free-standing (011) slab of polar orthorhombic (Pca21) ZrO2 with 8 cation layers, 1 × (2 F in place of one O) on each side of the 38 Å² cell, polar c-axis, sides named by the as-cut polarization direction / PBEsol on r²SCAN+rVV10 geometries (remark: not checked against measurements) / parent bulk phase energy with the monoclinic (P21/c) bulk set to zero: 52.3 meV per cation
a free-standing (100) film of 8 cation layers cut from tetragonal (P42/nmc) Hf0.5Zr0.5O2, indexed on a 3.6 × 3.6 × 5.2 Å cell, Hf and Zr in alternate planes, with 2 × (O replaced by 2 F) on each face per 37 Å² cell / r²SCAN on r²SCAN+rVV10 geometries (remark: not checked against measurements) / parent bulk phase energy with the monoclinic (P21/c) bulk set to zero: 113.7 meV per cation
a free-standing (100) film of 3 cation layers cut from polar orthorhombic (Pmn21) HfO2, indexed on a 3.4 × 5.1 × 3.8 Å cell, bare / one-shot HSE06 on r²SCAN+rVV10 orbitals and geometries (remark: not checked against measurements) / parent bulk phase energy with the monoclinic (P21/c) bulk set to zero: 136.2 meV per cation